First-principles data

Within DFT (r2SCAN), Ba$_{8}$RhPt$_{2}$Au in P2/m, no. 10 is found to have a product of resistivity and electron mean free path along the least favourable axis of 102 ×10⁻¹⁶ Ω m².

La$_{4}$SiSbSe$_{2}$ in P2/m, no. 10 was studied in r²SCAN+rVV10, where its product of resistivity and electron mean free path along the least favourable axis equals 32.7 ×10⁻¹⁶ Ω m².

La$_{2}$Ga$_{2}$Si in Cmcm, no. 63 was studied in DFT (r2SCAN), where its product of resistivity and electron mean free path along the least favourable axis equals 69.6 ×10⁻¹⁶ Ω m² and its degree of spin polarization of the current equals 19 %.

Within DFT (r2SCAN), Zr3Zn5 in Cmcm is found to have a product of resistivity and electron mean free path along the least favourable axis of 20.3 ×10⁻¹⁶ Ω m².

Bi$_{2}$CuTiS$_{5}$ in Cmc2$_{1}$, no. 36 was studied in r²SCAN+rVV10, where its product of resistivity and electron mean free path along the least favourable axis equals 123 ×10⁻¹⁶ Ω m² and its degree of spin polarization of the current equals 4 %.

Within DFT (r2SCAN), Nb14RuPt in Cmmm is found to have a product of resistivity and electron mean free path along the least favourable axis of 12.2 ×10⁻¹⁶ Ω m².

YZrAg in Cmcm, no. 63 was studied in DFT (r2SCAN), where its product of resistivity and electron mean free path along the least favourable axis equals 33.0 ×10⁻¹⁶ Ω m².

Within DFT (r2SCAN), LaYPd in P2$_{1}$/c, no. 14 is found to have a product of resistivity and electron mean free path along the least favourable axis of 41.5 ×10⁻¹⁶ Ω m².

Within r²SCAN+rVV10, SbSe in P$\bar{3}$m1, no. 164 is found to have a product of resistivity and electron mean free path along the least favourable axis of 988 ×10⁻¹⁶ Ω m².

Within DFT (r2SCAN), Ca$_{2}$Al in Pnma, no. 62 is found to have a product of resistivity and electron mean free path along the least favourable axis of 62.2 ×10⁻¹⁶ Ω m².

Within DFT (r2SCAN), ZrPdAl in P6$_{3}$/mmc, no. 194 is found to have a product of resistivity and electron mean free path along the least favourable axis of 28.3 ×10⁻¹⁶ Ω m².

Within DFT (r2SCAN), Y$_{3}$Ni$_{8}$Pt in R3m, no. 160 is found to have a product of resistivity and electron mean free path along the least favourable axis of 33.0 ×10⁻¹⁶ Ω m² and a degree of spin polarization of the current of 15 %.

Within r²SCAN+rVV10, PtInTe$_{4}$ in C2/m, no. 12 is found to have a product of resistivity and electron mean free path along the least favourable axis of 27.0 ×10⁻¹⁶ Ω m².

Ta$_{6}$Mo$_{5}$Pd in Immm, no. 71 was studied in DFT (r2SCAN), where its product of resistivity and electron mean free path along the least favourable axis equals 15.8 ×10⁻¹⁶ Ω m².

Within DFT (r2SCAN), Y8C3OSe3 in R-3m is found to have a product of resistivity and electron mean free path along the least favourable axis of 51.0 ×10⁻¹⁶ Ω m².

Within DFT (r2SCAN), Sr$_{2}$Ir$_{2}$In in C2/c, no. 15 is found to have a product of resistivity and electron mean free path along the least favourable axis of 43.9 ×10⁻¹⁶ Ω m².